{"compound": "Co4CuIn3", "space_group": "P4/mmm", "method": "r2SCAN+rVV10", "ΔHf [eV atom⁻¹]": 0.2}
{"compound": "Fe5Ni6Si", "space_group": "C2/m, monoclinic", "method": "HSE12s", "calculated band gap Eg [eV]": 0.0}
{"compound": "Te3As4", "space_group": "R-3m", "system": "-1.2% biaxial strain in the (0001) plane", "method": "SCAN+rVV10", "electronic DOS in a window of about ±0.2 eV centered on the Fermi energy [states/eV per atom]": 0.112, "strain energy [meV atom⁻¹]": 2.526, "average in-plane stress (σxx + σyy)/2 (tensile > 0) [GPa]": -1.366}
{"compound": "MgGeAs2", "space_group": "I-42d", "system": "at 0.5 GPa", "method": "GGA-PBEsol", "c33 [GPa]": 68.64, "c44 [GPa]": 36.35, "Hill-averaged Poisson ratio": 0.317, "longitudinal sound velocity vl (polycrystalline) [km/s]": 4.688, "aggregate shear-wave velocity VS [km/s]": 2.425, "θD from elastic constants [K]": 278.5}
{"compound": "GaTlBi2", "space_group": "Ama2, orthorhombic", "method": "PET-OMAD-S (machine-learned potential)", "ΔHf [eV atom⁻¹]": 0.2}
{"compound": "Bi2Se5", "space_group": "C2/m, monoclinic", "method": "rev-vdW-DF2", "average distance from the Bi site to its 3 nearest neighbors [Å]": 2.715}
{"compound": "K2LiGaF6", "space_group": "Fm-3m, cubic", "method": "vdW-DF3-opt2", "electron effective mass m* [mₑ]": 0.68}
{"compound": "Ti5Co3", "space_group": "P4/mmm, tetragonal", "method": "GGA-PBEsol", "volume per atom [Å³ per atom]": 13}
{"compound": "Cd3Sn2Se2Te3", "space_group": "C2/m, monoclinic", "method": "HSE", "electronic DOS in a window of about ±0.2 eV centered on the Fermi energy [states/eV per atom]": 0.040}
{"compound": "FeCu2", "space_group": "Fmmm, orthorhombic", "system": "+1.5% biaxial strain parallel to (001)", "method": "GAM", "remark": "not the ground state", "electronic DOS in a window of about ±0.4 eV centered on the Fermi energy [states/eV per atom]": 1.206, "maximum local spin moment [Bohr magnetons]": 2.776}
{"compound": "In4HgTe3", "space_group": "P2/c, monoclinic", "method": "PET-MAD-S 1.6 (machine-learned potential)", "volume per atom [Å³ per atom]": 30}
{"compound": "Zr2Ni12Si7", "space_group": "P-3", "method": "HSE", "remark": "doubtful: it includes the strain energy of another functional's geometry", "ΔHf [eV atom⁻¹]": -0.7}